- orthorhombic Mn<sub>3</sub>FeNi<sub>12</sub> (Cmmm), neutral vacant Ni site (Vac<sub>Ni</sub>) (site 3 of 5), vs. pure elements, 32 atoms/cell: PBEsol formation energy 2.03 eV
- monoclinic LaPd<sub>6</sub>Cu<sub>6</sub> (C2/m), neutral vacant Pd site (Vac<sub>Pd</sub>) (site 1 of 3), vs. pure elements, 26 atoms/cell: r²SCAN formation energy 1.37 eV
- tetragonal Sr<sub>2</sub>AuCu<sub>3</sub>Sn<sub>4</sub> (P-4m2), neutral vacant Sr site (Vac<sub>Sr</sub>), vs. pure elements, 30 atoms/cell: r²SCAN formation energy 3.47 eV
- orthorhombic Zr<sub>3</sub>AlS (Cmcm), neutral interstitial Al (Al<sub>i</sub>), vs. pure elements, 30 atoms/cell: r2SCAN+SOC formation energy 2.23 eV